{"formula": "Cu2O(100) with 5.6 bridging OH per nm² (a model of copper's native oxide) versus amorphous Si3N4 with 4.3 NH2 and 4.3 NH per nm²", "case": "initial uptake of bis(acetylacetonato)dioxomolybdenum with no inhibitor, precursor pressure at the surface 10 Pa", "xc": "transition-state theory on HSE06-D3(BJ)//r2SCAN+rVV10 (no better than guessing on published processes)", "remark": "r2SCAN+rVV10 missed its lab check on sticking probabilities; first steps on ideal surfaces, not a film's selectivity; one patch of a glass that a learned potential made; the slab has a lower form; this approach missed its lab check on selectivity; uptake on Si3N4 may be too low; uptake on oxidised Cu may be too high", "log10 of the uptake rate on oxidised Cu over that on Si3N4 (150 °C)": 0.0, "log10 of the uptake rate on oxidised Cu over that on Si3N4 (250 °C)": 0.4, "log10 of the uptake rate on oxidised Cu over that on Si3N4 (350 °C)": 1.0}